Computed values

Ag4CdGe2S7 (No. 9), interstitial Na (Na_i) by the study of a defect (r²SCAN, against HSE06's band edges) => defect's formation energy in mid-gap, under the growth that favours it 0.50 eV, interstitial's formation energy in mid-gap, from its element -1.60 eV
ordered Sn0.5Ge0.5Te (No. 6), Tl substitutional on Sn (TlSn) by the study of a defect (r²SCAN+rVV10, against HSE06's band edges) => defect's formation energy in mid-gap, under the growth that favours it -0.19 eV, defect's formation energy in mid-gap on its cheapest site, under the growth that favours it -0.19 eV
BeZnSi2As4 (No. 82), Sb substitutional on Si (SbSi) by the study of a defect (r²SCAN, against HSE06's band edges) => defect's formation energy in mid-gap, under the growth that favours it 0.94 eV, defect's formation energy in mid-gap on its cheapest site, under the growth that favours it 0.94 eV
ScGaO3 (P63cm), V on Sc's site by the study of a defect (r²SCAN, against HSE06's band edges) => defect's formation energy in mid-gap, under the growth that favours it 0.05 eV
SiTeS (No. 14), vanadium substitutional on Si by the study of a defect (r²SCAN+rVV10, against HSE06's band edges) => defect's formation energy in mid-gap, under the growth that favours it 1.42 eV
In4AsP3 (P-43m), interstitial O by the study of a defect (r²SCAN+rVV10, against HSE06's band edges) => defect's formation energy in mid-gap, under the growth that favours it 1.91 eV, interstitial's formation energy in mid-gap, from its element -1.36 eV
In5SnSb3Te (No. 1), interstitial F (F_i) by the study of a defect (r²SCAN+rVV10, against HSE06's band edges) => defect's formation energy in mid-gap, under the growth that favours it 0.79 eV, interstitial's formation energy in mid-gap, from its element -2.98 eV
BaMo3O10 (No. 14), Sb substitutional on Mo (SbMo) by the study of a defect (r²SCAN, against HSE06's band edges) => defect's formation energy in mid-gap, under the growth that favours it 1.91 eV
Sc2GeSe4 (No. 227), Sb substitutional on Se (SbSe) by the study of a defect (r²SCAN+rVV10, against HSE06's band edges) => defect's formation energy in mid-gap, under the growth that favours it 1.32 eV
ordered In0.5Al0.5N (No. 26), interstitial Be (Be_i) by the study of a defect (r²SCAN, against HSE06's band edges) => defect's formation energy in mid-gap, under the growth that favours it 1.27 eV, interstitial's formation energy in mid-gap, from its element -0.62 eV
Ga4SnSb2Te (No. 121), interstitial Mg (Mg_i) by the study of a defect (r²SCAN+rVV10, against HSE06's band edges) => defect's formation energy in mid-gap, under the growth that favours it 2.18 eV, interstitial's formation energy in mid-gap, from its element 0.95 eV
hexagonal Ga2S3, Cr substitutional on Ga (CrGa) by the study of a defect (r²SCAN, against HSE06's band edges) => defect's formation energy in mid-gap, under the growth that favours it 1.30 eV